{"formula": "KBiF4", "sg": "P4/mmm", "xc": "r²SCAN", "remark": "without LO-TO splitting", "maximum zone-center phonon frequency (no LO-TO splitting) [cm-1]": 374}
{"formula": "NaKSeO4", "sg": "I-4", "xc": "SevenNet-0 (machine-learned potential)", "remark": "without LO-TO splitting", "maximum zone-center phonon frequency (no LO-TO splitting) [cm-1]": 814}
{"formula": "Al₃BAs₃Sb", "sg": "P3m1, No. 156", "case": "with the lattice vectors of Al₃BP₃Sb", "xc": "MACE-MPA-0 (machine-learned potential)", "remark": "without LO-TO splitting", "maximum zone-center phonon frequency (no LO-TO splitting) [cm-1]": 468}
{"formula": "ordered In₂.₅Al₀.₅N₂As", "sg": "P3m1, No. 156", "xc": "r²SCAN", "remark": "without LO-TO splitting", "maximum zone-center phonon frequency (no LO-TO splitting) [cm-1]": 544}
{"formula": "ScNiPdIn", "sg": "F4̄3m, No. 216", "xc": "HSE06", "remark": "without LO-TO splitting", "maximum zone-center phonon frequency (no LO-TO splitting) [cm-1]": 223}
{"formula": "TaIrSi", "sg": "F4̄3m, No. 216", "xc": "r²SCAN", "remark": "without LO-TO splitting", "maximum zone-center phonon frequency (no LO-TO splitting) [cm-1]": 288}
{"formula": "Sc₃In₂GaN₆", "sg": "P3m1, No. 156", "case": "[11̄00], [0001] shear strain component = +2.25%", "xc": "r²SCAN", "remark": "without LO-TO splitting", "maximum zone-center phonon frequency (no LO-TO splitting) [cm-1]": 682}
{"formula": "BaTiP2O8", "sg": "P-3m1", "xc": "PBEsol", "remark": "without LO-TO splitting", "maximum zone-center phonon frequency (no LO-TO splitting) [cm-1]": 1164}
{"formula": "Pt7Ag", "sg": "Fm-3m", "case": "on the lattice of Pt7Ni", "xc": "EAM (force field)", "remark": "without LO-TO splitting", "maximum zone-center phonon frequency (no LO-TO splitting) [cm-1]": 212}
{"formula": "SnGeSi", "sg": "C2/m, No. 12", "case": "(100) in-plane biaxial strain of -0.8%", "xc": "GFN1-xTB (tight binding)", "remark": "without LO-TO splitting", "maximum zone-center phonon frequency (no LO-TO splitting) [cm-1]": 459}
{"formula": "TiPdGe", "sg": "P6̄2m, No. 189", "case": "(0001) in-plane biaxial strain of +3.6%", "xc": "PBEsol", "remark": "without LO-TO splitting", "maximum zone-center phonon frequency (no LO-TO splitting) [cm-1]": 257}
{"formula": "Sn₂Si₃C₃", "sg": "Pm, No. 6", "xc": "PET-MAD-S 1.6 (machine-learned potential)", "remark": "without LO-TO splitting", "maximum zone-center phonon frequency (no LO-TO splitting) [cm-1]": 1073}
{"formula": "MgCu₅", "sg": "P6̄2m, No. 189", "xc": "PBEsol", "remark": "without LO-TO splitting", "maximum zone-center phonon frequency (no LO-TO splitting) [cm-1]": 314}
{"formula": "Ba₂CdIn", "sg": "Fm3̄m, No. 225", "xc": "r²SCAN", "remark": "without LO-TO splitting", "maximum zone-center phonon frequency (no LO-TO splitting) [cm-1]": 89}
{"formula": "Au5Ag", "sg": "Cmmm", "case": "+1% uniaxial strain along [010], other dimensions held", "xc": "r²SCAN", "remark": "without LO-TO splitting", "maximum zone-center phonon frequency (no LO-TO splitting) [cm-1]": 143}
{"formula": "InTe", "sg": "C2/m, No. 12", "xc": "rVV10", "remark": "without LO-TO splitting", "maximum zone-center phonon frequency (no LO-TO splitting) [cm-1]": 189}
{"formula": "ZrTi₂S₂Se₄", "sg": "P3m1, No. 156", "xc": "r²SCAN+D3(BJ)", "remark": "without LO-TO splitting", "maximum zone-center phonon frequency (no LO-TO splitting) [cm-1]": 350}
{"formula": "VB₂", "sg": "P6₃/mmc, No. 194", "xc": "SevenNet-l3i5 (machine-learned potential)", "remark": "without LO-TO splitting", "maximum zone-center phonon frequency (no LO-TO splitting) [cm-1]": 902}
{"formula": "ordered In₀.₈Ga₀.₂P₀.₂As₀.₈", "sg": "R3m, No. 160", "case": "(0001) in-plane biaxial strain of +4.5%", "xc": "PET-OMat-S (machine-learned potential)", "remark": "without LO-TO splitting", "maximum zone-center phonon frequency (no LO-TO splitting) [cm-1]": 315}
{"formula": "Pb₂VO₄", "sg": "I4/mmm, No. 139", "case": "with the lattice vectors of Ba₂VO₄", "xc": "HSE06", "remark": "without LO-TO splitting", "maximum zone-center phonon frequency (no LO-TO splitting) [cm-1]": 604}
{"formula": "LuSbS", "sg": "I4/mmm", "xc": "MACE-MPA-0 (machine-learned potential)", "remark": "without LO-TO splitting", "maximum zone-center phonon frequency (no LO-TO splitting) [cm-1]": 255}
{"formula": "LiBSe₂", "sg": "I4̄2d, No. 122", "case": "under 3 GPa pressure", "xc": "PBEsol", "remark": "without LO-TO splitting", "maximum zone-center phonon frequency (no LO-TO splitting) [cm-1]": 640}
{"formula": "Cd3Pt6CoNi2", "sg": "C2/m", "xc": "PBEsol", "remark": "without LO-TO splitting", "maximum zone-center phonon frequency (no LO-TO splitting) [cm-1]": 235}
{"formula": "CuAl₃As₂S₂", "sg": "P4̄m2, No. 115", "xc": "PBEsol", "remark": "without LO-TO splitting", "maximum zone-center phonon frequency (no LO-TO splitting) [cm-1]": 432}
{"formula": "L12 TaIr₃", "sg": "Pm3̄m, No. 221", "case": "under 4 GPa pressure", "xc": "HSE06", "remark": "without LO-TO splitting", "maximum zone-center phonon frequency (no LO-TO splitting) [cm-1]": 193}
{"formula": "PtAu", "sg": "Pm3̄m, No. 221", "xc": "AM05", "remark": "without LO-TO splitting", "maximum zone-center phonon frequency (no LO-TO splitting) [cm-1]": 161}
{"formula": "Ga₂AlN₂Sb", "sg": "Cm, No. 8", "xc": "PET-OMat-S (machine-learned potential)", "remark": "without LO-TO splitting", "maximum zone-center phonon frequency (no LO-TO splitting) [cm-1]": 694}
{"formula": "NbWSe₄", "sg": "Cm, No. 8", "case": "with the lattice vectors of NbWTe₄", "xc": "rVV10", "remark": "without LO-TO splitting", "maximum zone-center phonon frequency (no LO-TO splitting) [cm-1]": 254}
{"formula": "Pt₂Pb₃Se₂Te₃", "sg": "R3m, No. 160", "xc": "PBEsol", "remark": "without LO-TO splitting", "maximum zone-center phonon frequency (no LO-TO splitting) [cm-1]": 151}
{"formula": "CdInGaSe₂Te₂", "sg": "C2, No. 5", "case": "under 2 GPa pressure", "xc": "r²SCAN", "remark": "without LO-TO splitting", "maximum zone-center phonon frequency (no LO-TO splitting) [cm-1]": 245}
{"formula": "Rb₂BaThTe₄", "sg": "P2/m, No. 10", "xc": "PBEsol", "remark": "without LO-TO splitting", "maximum zone-center phonon frequency (no LO-TO splitting) [cm-1]": 135}
{"formula": "CsLiO2Cl", "sg": "Cm", "xc": "HSE06", "remark": "without LO-TO splitting", "maximum zone-center phonon frequency (no LO-TO splitting) [cm-1]": 1288}